Simulation summary

- ordered MoOBr₁.₅Cl₂.₅ (P1): rev-vdW-DF2 mean electron mass 1.25 m_e
- ScHf5C6 (C2/m), (010) surface, 9.8 Å film: HSE06 density of states within about 0.2 eV of the Fermi level 0.282 states/eV per atom
- Rh-In-Bi compound RhInBi (F4̄3m), (110)-oriented surface, 6.8 Å film: r2SCAN mean distance to the nearest neighbour 2.739 Å, distance between the film's outermost nuclei 4.755 Å, shortest distance between two atoms 2.665 Å
- anti-K2NiF4-type K₄OBr₂, neutral H interstitial (Hᵢ), 35-atom cell: LDA theoretical widest gap near the Fermi level 0.853 eV, theoretical gap between filled and empty levels 0.000 eV
- niobium silicide (Nb₅Si₃) (P6₃/mcm), Sb substituting for Si (SbSi), 1 in 12: HSE06 density of states within about 0.4 eV of the Fermi level 0.414 states/eV per atom
- Yb-Au-In compound YbAuIn₂ (Cmcm), (001)-oriented surface, 7.5 Å film: HSE06 theoretical band gap 0.0 eV
- Ir-Pt compound IrPt (P4/nmm), (100)-oriented surface, 9.6 Å film: HSE06 theoretical band gap 0.0 eV
- Cd₃Zn₃SSe₅ (P3m1), Ga substituting for Cd (GaCd) (site 3 of 3), 1 in 9: PBEsol substitution energy 0.7 eV
- iron nickel boride (FeNiB₂) (P2₁/m), (010)-oriented surface, 7.5 Å film: PBEsol density of states within about 0.2 eV of the Fermi level 0.514 states/eV per atom, spin polarisation near the Fermi level -7.57 %, largest spin moment on one atom 1.157 μB
- Mg-Pt compound MgPt₃ (Pm3̄m), (111)-oriented surface, 11.3 Å film: HSE06 work function 4.9 eV
- ZrTiGe2O8 (Cm), neutral O vacancy (site 2 of 8), 36-atom cell, from the pure elements: vdW-DF-cx (remark: doubtful: it includes the strain energy of another functional's geometry) defect formation energy 3.5 eV
- ordered Si₀.₅Ge₀.₅S₂ (P2₁): HSE06+D3(BJ) mean electron mass 0.92 m_e
- iron arsenide (Fe₃As) (Pm3̄m), (111)-oriented surface, 4.1 Å film: PBEsol+DMFT largest lasting moment of a d shell in the paramagnet 1.948 μB, largest instantaneous moment of a d shell 2.432 μB, mass enhancement of the quasiparticles 4.679
- ordered BiSbS₁.₅Te₁.₅, neutral Bi on the Te site (BiTe) (next to 2 Bi and 1 Sb) in a sheet, 20-atom cell: LDA (remark: doubtful) work function 5.3 eV
- Cd2HgTe3 (Imm2), (010) surface, 20.7 Å film: HSE06 ionization energy 5.5 eV
- Zr6SnBi2 (P-62m), (10-10) surface, 6.7 Å film: r2SCAN density of states within about 0.2 eV of the Fermi level 1.210 states/eV per atom